Calculations on a C atom (bonded to 2 H and 2 C; one of 2 alike) of intact adsorbed tricarbonyl(1,3-cyclohexadiene)ruthenium on Cu(111) (clean surface) (coverage 1.14 per nm²) with r2SCAN+rVV10 (remark: at best metastable, as a reacted form is lower) yield a shortest C-H bond distance of 1.09 Å, a largest bonded C–H distance of 1.10 Å, a minimum C–C bond length of 1.51 Å, a largest bonded C–C distance of 1.53 Å and a height h above the top non-H atom of the adsorbate-free slab of 4.7 Å.

With LAK on r2SCAN geometries, we obtain for an O atom (bonded to 1 In, 2 Ga and 1 Zn at 1.87 to 2.63 Å) in amorphous multicomponent oxide with In, Ga and Zn cations in a mole ratio of 3:1:2 (defect-free, quenched sample 4) (remark: such values missed their lab check; a learned potential made the glass) a ¹⁷O C_Q of 4.05 MHz.

Calculations on NH2* dissociation to NH* + H* at the (111) surface of iridium with r2SCAN+rVV10//rev-vdW-DF2 (remark: not checked against measurements) yield a ΔE_rxn (species adsorbed separately) of -0.25 eV.

With r2SCAN+rVV10, we obtain for polar orthorhombic (Pca21) ZrO2 with Sc on 3.12% of the cation sites and F on 1.56% of the anion sites (stress-free, one quasi-random Zr31ScO63F cell) an effective CN of Sc of 6.9, an average bond length of Sc of 2.149 Å, an effective CN of Zr of 6.7, an average bond length of Zr of 2.146 Å, an effective CN of O of 3.4 and an average bond length of O of 2.144 Å.

With rev-vdW-DF2, we obtain for the loss of one H atom from adsorbed CH3NH2 to the Ni/Si-terminated NiSi(111) surface, leaving CH2NH2* and H* (remark: not checked against measurements) a ΔE_rxn (species adsorbed separately) of -0.24 eV.

With LAK on r2SCAN geometries, we obtain for an O atom (bonded to 1 In, 1 Ga and 1 Zn at 1.80 to 2.09 Å) (the higher in coupling of 2 such) in amorphous multicomponent oxide with In, Ga and Zn cations in a mole ratio of 2:2:1 (defect-free, quenched sample 4) (remark: such values missed their lab check; a learned potential made the glass) a ¹⁷O C_Q of 4.41 MHz.

With rev-vdW-DF2, we obtain for P_ad on free-standing ML 2H-WSe2 (remark: the same atoms are lower as another defect; such values missed their lab check) a donor level (1+/0) above E_v of -0.03 eV, a donor ionization energy (1+/0) of 1.63 eV, a Fermi-level position of the +1/0 charge-state transition, with the vacuum level as zero of -5.34 eV, an acceptor ionization energy (0/1−) of 1.25 eV, an acceptor level (0/1−) below E_c of 0.35 eV and a Fermi-level position of the 0/-1 charge-state transition, with the vacuum level as zero of -4.07 eV.

Calculations on 1/3[1-100](0001) slip in Zr (P6_3/mmc) (under 2% compressive biaxial strain in the plane) with PBEsol on r2SCAN geometries (remark: not checked against measurements) yield a γ_us (normal relaxation only) of 217 mJ/m² and a GSFE at full slip (normal relaxation only) of 191 mJ/m².

With r2SCAN+rVV10, we obtain for the reaction Hf(NMe2)4 → Hf(NMe2)3* + NMe2* (Hf(NMe2)4 = tetrakis(dimethylamido)hafnium) on amorphous Ta2O5 with 4.7 OH per nm² (1.27 nm² cell) (remark: not checked against measurements; one patch of a glass that a learned potential made; the slab has a lower form) an adsorbed-product state energy with respect to the isolated reactants of -2.02 eV.

Calculations on a Ga atom (bonded to 4 O at 1.79 to 1.91 Å) in a-InGaZnO4 cooled at a rate of 3 × 10¹² K/s (defect-free, quenched sample 7) with LAK on r2SCAN geometries (remark: such values missed their lab check; a learned potential made the glass) yield a C_Q(⁷¹Ga) of -16.4 MHz.

Calculations on the band of the antisymmetric C-H stretch of CH3 bonded to N (the lower in wavenumber of 2 such; 5 modes per cell) at the reacting site after the step Si-H* + Hf(NEtMe)4 → Si-Hf(NEtMe)3* + HNEtMe on Si(100)-(2×1), with one H on each dimer atom (1.2 nm² cell) with DFT (PBEsol) (remark: not checked against measurements; the product may have lower forms) yield an integrated IR absorption intensity per cell, polarised along the surface normal of 36 km/mol.

Calculations on a B substitutional on Zr in HfZrO4 (P2_1) (an ordered alloy) with DFT (r2SCAN) yield a number of unpaired electrons per defect of charge +3 of 0.0, a number of unpaired electrons per defect of charge 0 of 1 and a number of unpaired electrons per defect of charge -1 of 0.0.

With B2GP-PLYP-D3(BJ)//ωB97X-D3(BJ), we obtain for the vapor-phase elimination of atomic Br from SF4Br to give SF4 (remark: not checked against measurements; a species has a lower, rearranged form; the neutral has a lower form) an energy required to break the bond at T = 0 K of -0.78 eV.

With r2SCAN+rVV10, we obtain for AlMe2Cl adsorbed on amorphous SiO2 with 4.1 OH per nm² (coverage 0.69 per nm², intact) (remark: one small patch, and a learned potential made the glass; the surface is metastable, as it has a lower form) a shortest Al_ads–O_surf bond distance of 1.93 Å, a closest H···Cl hydrogen-bonding contact, surface O-H as donor of 2.20 Å, a largest change in aluminum-chlorine bond length on adsorption of 0.114 Å and a largest change in aluminum-carbon bond length on adsorption of 0.011 Å.

With r2SCAN on r2SCAN+rVV10 geometries, we obtain for a surface Zr atom (bonded to 6 O, and to O of the adsorbate; 1.0 Å below the adsorbate-free surface's top heavy atom; one of 2 alike) beside intact adsorbed acetylacetone (enol) on bare monoclinic-phase ZrO2 (-111) substrate (coverage 0.75 per nm²) (remark: at best metastable, as a reacted form is lower) a Zr Bader charge (ground state) of 2.68 e, a Zr Bader charge (core-hole state, incl. hole charge) of 2.70 e and a max–min spread in initial-state Zr 3d5/2 chemical shifts among like atoms of 0.17 eV.

With transition-state theory on optB88-vdW//r2SCAN+rVV10, we obtain for the reaction MoCl5 → MoCl4* + Cl* at a full inhibitor layer of bis(dimethylamino)dimethylsilane (bound by SiMe2(NMe2)2 → SiC6H17N2* + ½ H2; 2.0 per nm²), less one molecule per cell, on bare Mo(110) (1.54 nm² cell, gas at 10 Pa) (remark: not checked against measurements; an upper limit; its electronic state is in doubt; other bonds change too; with estimated vibrations) a lg(r_net / s⁻¹) per site, competing pathways excluded, T = 250 °C of 4.1, a lg(r_net / s⁻¹) per site, competing pathways excluded, T = 400 °C of 4.1 and a lg(r_net / s⁻¹) per site, competing pathways excluded, T = 550 °C of 4.0.